Computed values

Calculations on Nb3Pb on CdZnTe2(001) with r2SCAN meta-GGA yield a specific interface energy γ<sub>i</sub> of 0.50 J m-2.
With r²SCAN+rVV10 with HSE06 band edges, we obtain for F-43m NbFeSb(110) on P2/c MgWO4(110) a valence band step from MgWO<sub>4</sub> to NbFeSb of 3.69 eV and a conduction band step from MgWO<sub>4</sub> to NbFeSb of 0.13 eV.
Calculations on the CaSnO<sub>3</sub>/K<sub>0.5</sub>Ag<sub>0.5</sub>TaO<sub>3</sub> heterojunction on KTa<sub>0.25</sub>Nb<sub>0.75</sub>O<sub>3</sub>(001) with a dielectric-dependent hybrid with spin–orbit coupling (remark: this method failed a lab check: barrier for electrons) yield a conduction band step from CaSnO<sub>3</sub> to K<sub>0.5</sub>Ag<sub>0.5</sub>TaO<sub>3</sub> of -0.365 eV.
Calculations on HfO<sub>2</sub>(100) [P4<sub>2</sub>/nmc] deposited on ErNiSb(110) [F-43m] with r²SCAN+rVV10 with HSE06 band edges (remark: 4f levels left out) yield a valence band step from ErNiSb to HfO<sub>2</sub> of -4.58 eV and a conduction band step from ErNiSb to HfO<sub>2</sub> of 1.33 eV.
Calculations on Au(111) on MgTiO3(0001) (ilmenite structure) with r²SCAN+rVV10 yield a vertical distance across the interface of 2.47 angstrom.
Calculations on BaZrO3/BaSnO3 on BaSnO3(001) with a dielectric-dependent hybrid with spin–orbit coupling (remark: this method failed a lab check: barrier for electrons) yield a conduction band step from BaZrO<sub>3</sub> to BaSnO<sub>3</sub> of -2.344 eV.
With r²SCAN with HSE06 band edges, we obtain for Pd<sub>2</sub>Si on top of CdTe(001) (remark: this method failed a lab check: a barrier's change between two contacts on one III–V crystal; this method failed a lab check: a barrier's change between two nitrides or other such compounds on Si or Ge) an electron barrier height of 0.55 eV and a hole barrier height of 0.69 eV.
Calculations on Ba(110) on BaO(001) (rock salt structure) with r²SCAN+rVV10 (remark: this method failed a lab check: a work of adhesion's change between two substrates) yield a reversible work per unit area to separate the interface into two free surfaces of 0.55 J m-2, a W<sub>ad</sub> (capped at 2γ_metal) of 0.55 J m-2 and a θ<sub>c</sub> of 68 °.
Calculations on a film of Mo(110) [Im-3m] on Po(110) [Pm-3m] with r²SCAN+rVV10 yield a work per unit area to separate the interface into two free surfaces of 2.64 J m-2, a closest atomic contact across the interface of 2.76 angstrom and a junction contact potential of 0.15 eV.
Calculations on SrTiO<sub>3</sub>(110) [Pm-3m] deposited on CaPtF<sub>6</sub>(01-12) [R-3] with r²SCAN+rVV10 with HSE06 band edges yield a valence band step from CaPtF<sub>6</sub> to SrTiO<sub>3</sub> of 1.66 eV and a conduction band step from CaPtF<sub>6</sub> to SrTiO<sub>3</sub> of 0.35 eV.
With HSE06 with spin–orbit coupling, we obtain for the In<sub>0.6875</sub>Al<sub>0.125</sub>Ga<sub>0.1875</sub>As/InP heterojunction on InP(001) a conduction band step from In<sub>0.6875</sub>Al<sub>0.125</sub>Ga<sub>0.1875</sub>As to InP of 0.250 eV, a valence band step from InP to In<sub>0.6875</sub>Al<sub>0.125</sub>Ga<sub>0.1875</sub>As of 0.426 eV, a calculated energy gap of In<sub>0.6875</sub>Al<sub>0.125</sub>Ga<sub>0.1875</sub>As of 0.708 eV and a calculated energy gap of InP of 1.384 eV.
Calculations on Se_Si at the Sc<sub>3</sub>Si<sub>5</sub>(11-20)/Si(001) interface (at a coverage of 0.56 × 10¹⁴ atoms cm⁻²) with r2SCAN meta-GGA (remark: an idealized interface; this method failed its lab check) yield an energy of segregation from the silicon interior to the interface of -2.93 eV, an interface segregation energy with respect to a bulk-like site in Sc<sub>3</sub>Si<sub>5</sub> of -0.53 eV and a change in n-type Schottky barrier height (doped − undoped) of 0.01 eV.
With r2SCAN meta-GGA, we obtain for Be substituting for In at the TiN(001)/InP(001) interface (at a coverage of 0.72 × 10¹⁴ atoms cm⁻²) (remark: the Fermi level reaches a band edge; an idealized interface; this method failed its lab check on Si and Ge) a change in n-type Schottky barrier height (doped − undoped) of 0.68 eV.
With HSE06 with spin–orbit coupling, we obtain for In0.5Ga0.5P/In0.25Ga0.75As0.375P0.625 on GaAs(001) a conduction band step from In<sub>0.5</sub>Ga<sub>0.5</sub>P to In<sub>0.25</sub>Ga<sub>0.75</sub>As<sub>0.375</sub>P<sub>0.625</sub> of -0.070 eV, a valence band step from In<sub>0.25</sub>Ga<sub>0.75</sub>As<sub>0.375</sub>P<sub>0.625</sub> to In<sub>0.5</sub>Ga<sub>0.5</sub>P of -0.236 eV, a calculated energy gap of In<sub>0.5</sub>Ga<sub>0.5</sub>P of 1.940 eV and a calculated energy gap of In<sub>0.25</sub>Ga<sub>0.75</sub>As<sub>0.375</sub>P<sub>0.625</sub> of 1.634 eV.
With r2SCAN meta-GGA, we obtain for Zr<sub>2</sub>Si on top of Si(001) a specific interface energy γ<sub>i</sub> of 0.68 J m-2.
With r²SCAN+rVV10 with HSE06 band edges, we obtain for ZrO<sub>2</sub>(001) [P4<sub>2</sub>/nmc] deposited on Cu<sub>3</sub>TaS<sub>4</sub>(100) [P-43m] a valence band step from Cu<sub>3</sub>TaS<sub>4</sub> to ZrO<sub>2</sub> of -3.73 eV and a conduction band step from Cu<sub>3</sub>TaS<sub>4</sub> to ZrO<sub>2</sub> of -0.88 eV.
With a dielectric-dependent hybrid with spin–orbit coupling, we obtain for the La<sub>0.5</sub>Y<sub>0.5</sub>Al<sub>0.25</sub>Sc<sub>0.75</sub>O<sub>3</sub>/K<sub>0.5</sub>Ag<sub>0.5</sub>NbO<sub>3</sub> heterojunction on K<sub>0.5</sub>Ag<sub>0.5</sub>NbO<sub>3</sub>(001) (remark: this method failed a lab check: barrier for electrons) a conduction band step from La<sub>0.5</sub>Y<sub>0.5</sub>Al<sub>0.25</sub>Sc<sub>0.75</sub>O<sub>3</sub> to K<sub>0.5</sub>Ag<sub>0.5</sub>NbO<sub>3</sub> of -3.238 eV.
Calculations on Ca on Ga2AsSb(110) with r2SCAN meta-GGA yield a specific interface energy γ<sub>i</sub> of -2.98 J m-2.
With r²SCAN+rVV10, we obtain for a film of WC(11-20) [P-6m2] on K<sub>2</sub>Se<sub>3</sub>(110) [Cmc2<sub>1</sub>] (remark: this method failed a lab check: work of separation) a work per unit area to separate the interface into two free surfaces of 1.99 J m-2.
With r²SCAN+rVV10 with HSE06 band edges, we obtain for Fm-3m Na2S(110) on Pnma GeS(001) a valence band step from GeS to Na<sub>2</sub>S of -1.28 eV and a conduction band step from GeS to Na<sub>2</sub>S of 0.62 eV.
Calculations on Cmcm KCuO2(010) on C2/c SrAl4O7(100) with r²SCAN+rVV10 with HSE06 band edges yield a valence band step from SrAl<sub>4</sub>O<sub>7</sub> to KCuO<sub>2</sub> of 0.39 eV and a conduction band step from SrAl<sub>4</sub>O<sub>7</sub> to KCuO<sub>2</sub> of -2.26 eV.
With r²SCAN+rVV10, we obtain for a film of HfS<sub>2</sub>(0001) [P-3m1] on BaSiO<sub>3</sub>(001) [P2<sub>1</sub>2<sub>1</sub>2<sub>1</sub>] a work per unit area to separate the interface into two free surfaces of 0.29 J m-2, a closest atomic contact across the interface of 2.97 angstrom and an interface dipole potential step ΔV of 0.32 eV.
Calculations on Ir(001) bonded to YAlO<sub>3</sub>(100) (orthorhombic perovskite type) with r²SCAN+rVV10 with HSE06 band edges yield an electron barrier height of 3.82 eV.
Calculations on HfO<sub>2</sub> with a PtTa metal gate with r2SCAN meta-GGA (remark: a learned potential made the glass; this method failed a lab check: effective work function on HfO₂) yield an effective work function of 4.027 eV.